| compound | space group | theory | result |
|---|---|---|---|
| Sr12(O2)13 | P-1 | r²SCAN | density 4.36 g/cm³; energy above competing phases 29 meV/atom; cohesive energy 4.47 eV/atom |
| BeFe₂O₄ | Fd3̄m | r2SCAN+U | magnetic moment 1.43 μB/atom |